Compound, Case, Method, Remark, ¹⁷O quadrupolar coupling constant C_Q [MHz], ηQ
non-crystalline InGaZnO4 formed by cooling at 3 kelvin per picosecond, "O atom (bonded to 2 In and 1 Ga; 3.68 Å from the defect) at interstitial H (charge -1; as a hydroxyl; nearest metals Ga at 2.4 Å, In at 2.7 Å, Ga at 2.7 Å, In at 2.9 Å and Ga at 3.2 Å)", r2SCAN, "such values missed their lab check; a learned potential made the glass; it may ionize in a larger cell; metals trap two of the electrons, and in HSE06 such forms are almost never as stable as charge +1", 4.71, 0.83